Simulation summary

Calculations on the gas-phase reaction HfCp2Cl2 + Si(OH)2(OSiH3)2 → Hf(OSi(OH)(OSiH3)2)CpCl2 + CpH (second reactant: a molecular model of a geminal silanol; surface modeled: silica) with PW6B95-D3(BJ)//ωB97X-D3(BJ) (remark: not checked against measurements) yield an enthalpy change of the reaction at 298 K of -16.7 kJ mol⁻¹.

With r²SCAN-D4//ωB97X-D3(BJ), we obtain for gas-phase NH2⁺ formation via e⁻ + HfCl3(NH2) → HfCl3 + NH2⁺ + 2e⁻ (remark: not checked against measurements) a thermochemical threshold at 0 K of 15.58 eV.

With r²SCAN, we obtain for an O atom (bonded to 2 In and 1 Zn; to 2 In and 2 Zn without the defect; 2.81 Å from the defect) at an O vacancy (charge +2; the missing O was bonded to 1 In, 1 Ga and 2 Zn; nearest metals Zn at 2.4 Å, In at 2.4 Å, Zn at 2.6 Å, Ga at 2.8 Å and Ga at 3.6 Å) in a-InGaZnO (In:Ga:Zn = 1:1:2) (remark: such values missed their lab check; a learned potential made the glass; includes a lasting rearrangement of the glass) a ¹⁷O C_Q of 4.76 MHz and an asymmetry parameter η of the electric field gradient tensor of 0.61.

Calculations on an O atom (in O2Ru; bonded to Ru, and to 3 Mo of the surface; one of 2 alike) of reacted RuO4 (split into ORu (on Mo) and 3 × O (on Mo)) on pristine Mo(110) (θ = 0.89 nm⁻²) with PBEsol ΔSCF on r²SCAN+rVV10 geometries (remark: its lab check passed, but had no case like this; other products may be lower) yield an O 1s core-level binding energy relative to EF (calibrated against one experimental peak) of 530.87 eV.

Calculations on the gas-phase dissociative ionization e⁻ + Ru(PhEt)(dmbd) → Ru(PhEt) + dmbd⁺ + 2 e⁻ (PhEt: ethylbenzene, dmbd: 2,3-dimethylbutadiene) with PBE0-D3(BJ)//ωB97X-D3(BJ) (remark: not checked against measurements; the double hybrid and the other functionals disagree) yield a thermochemical threshold at 0 K of 11.90 eV.

Calculations on an In atom (bonded to 5 O; 2.44 Å from the defect) at interstitial H (charge -1; as a hydroxyl; nearest metals In at 2.4 Å, In at 2.5 Å, In at 2.5 Å, In at 2.6 Å and In at 3.1 Å) in a-InGaZnO (In:Ga:Zn = 10:1:1) with r²SCAN (remark: such values missed their lab check, which had only other elements; a learned potential made the glass; it may ionize in a larger cell; metals trap two of the electrons, and in HSE06 such forms are almost never as stable as charge +1; includes a lasting rearrangement of the glass) yield a ¹¹⁵In nuclear quadrupole coupling constant (C_Q) of 231 MHz and an asymmetry parameter η of the electric field gradient tensor of 0.89.

Calculations on the band of the rock of NH2 bonded to Si (the higher in wavenumber of 2 such; 4 modes per cell) at the reacting site after the step N-H* + MoCl5 → N-MoCl4* + HCl on β-Si3N4(0001) (NH2: 6.0 nm⁻², NH: 6.0 nm⁻²) (1.5 nm² surface cell) with PBEsol (remark: such values missed their lab check in r2SCAN+rVV10; the product may have lower forms) yield an ω_harm (intensity-weighted mean) of 876 cm-1.

Calculations on amorphous HfO2 with 6.7 OH per nm², after adsorbing 6.7 HF per nm² (1.20 nm² cell) with r²SCAN+rVV10 (remark: a rebuilt layer, which a real surface needn't reach; one patch of a glass that a learned potential made) yield a shift of the vacuum level from the unmodified surface, relative to the potential deep in the slab of 0.86 eV.

With LDA, we obtain for rocksalt-structured GaN with 8.33% of its cation sites taken by Mg and 8.33% by Zr (fully relaxed, single Ga40Mg4Zr4N48 SQS) (remark: the same calculation in HSE06 missed its lab check) a computed VBM–CBM gap (counting any defect levels) of 1.17 eV.

With scalar-relativistic ωB97M-V, we obtain for an isolated system of one neutral scandium atom and one neutral tin atom (lowest state found, E(AB) − E(A) − E(B)) (remark: not checked against measurements) a potential energy of interaction with the atoms 0.25 Å apart of 10770.1 eV, a potential energy of interaction with the atoms 0.3 Å apart of 7031.9 eV, a potential energy of interaction with the atoms 0.35 Å apart of 4738.9 eV, a potential energy of interaction with the atoms 0.4 Å apart of 3324.8 eV, a potential energy of interaction with the atoms 0.45 Å apart of 2410.6 eV and a potential energy of interaction with the atoms 0.5 Å apart of 1799.9 eV.

Calculations on the gas-phase dissociation NbO(OH)3 → NbO(OH)2 + OH with r²SCAN-D4//ωB97X-D3(BJ) (remark: not checked against measurements) yield a bond cleavage energy at 0 K of 5.08 eV.

With DD-RSH-CAM, we obtain for the point defect Sb_Mo in alpha-MoTe2 (remark: this method missed its lab check) a maximum stable charge state, q_max of 1 e.

Calculations on the reaction RuO4 → RuO3* + O* at a full inhibitor layer of butanethiol (bound by BuSH → C4H9S* + ½ H2; 6.1 per nm²) on bare Cu(111) surface (1.48 nm² surface unit cell, gas-phase pressure of 10 Pa) with transition-state theory on rev-vdW-DF2//r²SCAN+rVV10 (remark: not checked against measurements; from a constrained structure, not a true saddle; includes a rearrangement of the surface; the inhibitors move aside, over an unknown barrier; the top may be a constrained point on the way into the layer; with estimated vibrations) yield a base-10 logarithm of the reverse rate coefficient in s⁻¹ at 250 °C of -5.4 and a log10 of the reaction probability per surface collision at 250 °C of -11.3.

Calculations on SiI2 on the silicon-terminated PtSi(011) surface, Miller index referred to axes b < a < c with RPBE//rev-vdW-DF2 (remark: the same calculation in rev-vdW-DF2 missed its lab check) yield a ΔE_ads (negative for stable adsorption) of -1.36 eV and a formation energy (gas-phase references: HI, SiH4, H2) of -1.39 eV.

With LDA on r²SCAN+rVV10 geometries, we obtain for a vacant N site at the (10-10)-oriented 180° domain wall in w-AlN (IDB* zigzag wall, q = +1, 93 Å² of wall per defect) (remark: not checked against measurements; uncorrected for its images' field, which can attract the wall) a domain-wall binding energy of the defect (positive = bound) of 0.210 eV and a defect energy offset between the two domains, magnitude of 0.000 eV.

With r²SCAN + T-matrix and Boltzmann transport, we obtain for the point defect Al_i in Si-I (+1 charge state, 1 × 10²⁰ defects per cm³, excluding phonon scattering by free carriers) (remark: this method missed its lab check on dopants that give free carriers) an avg. phonon-defect relaxation rate 1/τ_def (f = 1 THz) of 0.044 ns⁻¹, an avg. phonon-defect relaxation rate 1/τ_def (f = 1.5 THz) of 0.27 ns⁻¹, an avg. phonon-defect relaxation rate 1/τ_def (f = 2 THz) of 1.2 ns⁻¹, an avg. phonon-defect relaxation rate 1/τ_def (f = 3 THz) of 24 ns⁻¹, an avg. phonon-defect relaxation rate 1/τ_def (f = 4 THz) of 77 ns⁻¹ and an avg. phonon-defect relaxation rate 1/τ_def (f = 6 THz) of 53 ns⁻¹.

Calculations on the point defect P_Ga in wurtzite GaN (charge state +2, free-carrier scattering neglected, defect concentration 1 × 10²⁰ cm⁻³, directionally averaged) with HSE06 (partly with r²SCAN force constants) + T-matrix and Boltzmann transport (remark: the same calculation in r2SCAN missed its lab check on dopants that give free carriers; the defect's scattering is probably a little low) yield a 300 K lattice thermal conductivity with phonon MFPs boundary-limited to 20 nm of 16.3 W/mK, a 300 K lattice thermal conductivity with phonon MFPs boundary-limited to 100 nm of 36.6 W/mK and a 300 K lattice thermal conductivity with phonon MFPs boundary-limited to 1000 nm of 78.0 W/mK.

Calculations on the point defect Mo_i in α-As2Se3 (each chemical potential set to the energy per atom of the pure element) with HSE06 (remark: a lower state may be missing; a hybrid suits this metal reservoir poorly; not checked against measurements) yield a defect formation energy of the -2 charge state for EF at the valence band edge of 4.32 eV.

With PBE0-D3(BJ) on r²SCAN+rVV10 geometries, we obtain for the reaction Si-Si + HF → Si-F + H-Si of one molecule with one Si-Si bond in hydrogenated amorphous silicon (a-Si:H) containing 10% hydrogen (H12Si108 supercell) (one Si–Si bond (2.45 Å) chosen for a low-lying TS, with 4 Si around the attacked atom and 4 Si around the leaving atom, whose other bonds lie at 102°, 114° and 118° to it) (remark: the same calculation in r2SCAN+rVV10 missed its lab check on reaction energies; a learned potential made the glass; some cells of the glass have a lower form) an E(product) − E(empty glass) − E(free molecule) of -0.76 eV.

With B2GP-PLYP-D3(BJ)//ωB97X-D3(BJ), we obtain for gas-phase PF3⁺ formation via e⁻ + Ni(PF3)3 → Ni(PF3)2 + PF3⁺ + 2e⁻ (remark: not checked against measurements) a thermochemical threshold at 0 K of 13.05 eV.

Calculations on the electron-induced loss of a singly charged fluorine cation from gas-phase SiF2Cl leaving neutral SiFCl and 2 free electrons with ωB97M-V//ωB97X-D3(BJ) (remark: not checked against measurements) yield a thermochemical threshold at 0 K of 21.82 eV.

With r²SCAN with HSE06 band edges, we obtain for the point defect Ta_i in zinc-blende BP (each chemical potential set to the energy per atom of the pure element) (remark: a lower state may be missing; not checked against measurements) a ΔHf (EF = E_VBM + Eg/2) of 6.91 eV and a ground-state defect charge for EF − EV = Eg/2 of 1 e.

With RPBE//rev-vdW-DF2, we obtain for Rh(211) slab with a CH3C adsorbate layer (supercell area of 1.07 nm²) (remark: a forced packing, past saturation) a mean reaction energy per adsorbate for forming the adlayer from CH4(g) and H2(g), at 12.2 nm⁻² of 3.12 eV.

With ωB97M-V/SMD//B3LYP-D4, we obtain for the second intermediate in the aqueous cleavage of the Si-N bond of SiF3-N(SiH3)2 (a cluster model of silicon nitride) by HF with acetic acid (3 further explicit waters, etchant at 1 mol/L, its parts already together, associative path; at this point: adduct) a Wiberg bond order between the central Si and the leaving N of 0.46, an IAO partial charge of the central Si of 2.05 e and a leaving N atom charge (IAO) of -1.12 e.